Computed values

PBEsol on rescaled r²SCAN geometries run on Mo3Si [Pm-3n, no. 223], nitrogen interstitial (N_{i}), under 1 bar of N2, if no compound forms (remark: not checked against measurements) finished: log10 of the equilibrium concentration of dissolved N in atoms per host atom at 100 °C = -32.8, log10 of the equilibrium concentration of dissolved N in atoms per host atom at 400 °C = -19.9, log10 of the equilibrium concentration of dissolved N in atoms per host atom at 800 °C = -13.8
PBEsol on rescaled r²SCAN geometries run on Re [P6_3/mmc, no. 194], nitrogen interstitial (N_{i}), under 1 bar each of NH3 and H2, if no compound forms (remark: the same calculation in r2SCAN missed its lab check on heats of solution) finished: log10 of the equilibrium concentration of dissolved N in atoms per host atom at 100 °C = -11.1, log10 of the equilibrium concentration of dissolved N in atoms per host atom at 400 °C = -5.7, log10 of the equilibrium concentration of dissolved N in atoms per host atom at 800 °C = -2.9